PBEsol+U run on GdFe₃ (space group R3̄m, No. 166) finished: electronic density of states near the Fermi level (within about 0.4 eV) = 1.185 states/eV per atom, spin polarization P close to the Fermi level = -18.10 %, maximum atom-resolved spin moment = 6.801 μ_B
DFT (PBEsol) run on YTh₃ (space group Pm3̄m, No. 221), neutral thorium vacancy, 32-atom cell finished: electronic density of states near the Fermi level (within about 0.4 eV) = 1.598 states/eV per atom
DFT (LDA) run on rock-salt HfC (space group Fm-3m) finished: electronic density of states near the Fermi level (within about 0.4 eV) = 0.146 states/eV per atom
DFT (PBEsol) run on AgO₄I (space group I4̄2m, No. 121), (110) surface plane, 11.1 Å film finished: CBM depth below vacuum = 6.35 eV